crystal; system; functional; remark; result
SiH2I adsorbed on Co/Si-terminated CoSi(100) precovered with 3.4 CO per nm²; 1.17 nm² cell; RPBE//rev-vdW-DF2; the same calculation in rev-vdW-DF2 missed its lab check on clean surfaces; "formation energy relative to SiH4(g), HI(g) and H2(g) -1.77 eV; ΔΔE_ads vs. clean surface (positive = weaker binding) 0.01 eV"
intergranular diffusion of Cu along the Σ9 (221)[1-10] symmetric tilt boundary in fcc Rh; -; DFT-r2SCAN; this method missed its lab check; segregation energy relative to the most stable site in bulk Rh (negative = favourable) -0.13 eV
gas-phase formation of SiHI3 and HCl from SiHClI2 and HI by protonolysis; -; ωB97M-V//ωB97X-D3(BJ); -; "Eckart κ(T) for the highest transition state at T = 100 °C 1.1; Eckart κ(T) for the highest transition state at T = 200 °C 1; Eckart κ(T) for the highest transition state at T = 300 °C 1; Eckart κ(T) for the highest transition state at T = 400 °C 1"
amorphous indium zinc oxide with an atomic In:Zn ratio of 1:3; O atom (of those within 4 Å) whose 1s level changes most at an O vacancy (charge +2); r²SCAN with a full core hole; "such values missed their lab check; a learned potential made the glass; some sites include a lasting rearrangement of the glass"; "site-averaged O K-edge XANES onset energy (8 sites with 4 Zn nearest neighbors, 0.25 Mb cross-section criterion, 1 eV broadening, energy scale aligned with the measured ZnO peak) 531.59 eV; E_centroid (O K-edge XAS, 528–548 eV, 1 eV broadening, calibrated to expt. ZnO peak, avg. of 34 sites) 538.46 eV; O K-edge XANES centroid energy (min. of 34 sites, range 528–548 eV, broadening 1 eV, calibrated to the expt. ZnO peak) 537.49 eV; centroid energy Ec of the O K-edge X-ray absorption spectrum (integration window 528–548 eV, 1 eV broadening, measured ZnO peak as energy calibrant, largest value for 34 sites) 539.15 eV; site-to-site scatter of the normalized first moment of the O K-edge absorption spectrum (1σ, 34 sites) 0.31 eV; centre of gravity of the oxygen K-edge absorption spectrum in the range 528–548 eV (broadened by 1 eV, calibrated to the experimental ZnO peak), mean for the 8 sites with 2 In and 2 Zn nearest neighbours 538.25 eV"
amorphous indium gallium oxide with an atomic In:Ga ratio of 1:2; "O atom (bonded to 1 In and 2 Ga; 3.99 Å from the defect) (the higher in coupling of 2 such) at an O vacancy holding two H (charge 0; as two H on metals; the missing O was bonded to 3 Ga; nearest metals Ga at 1.9 Å, Ga at 2.3 Å, Ga at 2.4 Å, Ga at 2.9 Å and Ga at 3.0 Å)"; HSE06 on r²SCAN geometries; "such values missed their lab check; a learned potential made the glass"; nuclear quadrupole coupling constant C_Q of ¹⁷O 6.04 MHz
amorphous InGaZnO_x (In/Ga/Zn molar ratio 1/3/6); "O atom (neighbours Ga at 1.84 Å (which has 4 O), Zn at 1.91 Å (4 O), Zn at 2.07 Å (4 O); 2.6 Å from the defect) at interstitial H (charge -1; as H on metal; nearest metals Zn at 1.6 Å, Zn at 1.8 Å, Ga at 2.5 Å, Zn at 3.1 Å and Zn at 3.3 Å)"; HSE06 ΔSCF on r²SCAN geometries; "not checked against measurements; a learned potential made the glass; usually not the lowest form at this charge; without the cell's charged background, about 0.2 eV higher per unit of positive charge"; O 1s core-level shift (CLS) from the mean O binding energy in the pristine film -0.47 eV
bulk InSb (F-43m) in which 3.12% of the antimony sites are occupied by tin (impurity density 4.5×10²⁰ cm⁻³); without spin-orbit coupling, r2SCAN+rVV10 cell size and shape kept as before doping, periodically spaced neutral dopants; DFT-r2SCAN; the same calculation in HSE06 missed its lab check; "ΔEBM (pristine host, rigid-band model, equal hole density) 0.404 eV; hole optical mass from rigid-band filling of the pure host to the same carrier concentration 0.375 mₑ; unscreened plasmon energy of the undoped host at matched hole density in the rigid-band approximation (RBA) 1.29 eV"
perovskite CaTiO3 supercell of 8 formula units with 1 Ti replaced by W and 1 Ca removed; lowest-energy configuration found, zero stress, space group P1, pseudocubic axes a ≤ b ≤ c, single-domain response at 0 K and constant strain; DFT (LDA); "the same calculation in r2SCAN+rVV10 missed its lab check; the perovskite cell's tilts and polarity may come from its cation order; the cell is polar, so this may be a frozen ferroelectric's response; r2SCAN+rVV10 overestimates undoped CaTiO3's permittivity"; "isotropic average of the static dielectric tensor 136; εs along a 137; static relative permittivity along the b axis 131; static dielectric tensor component εcc 140"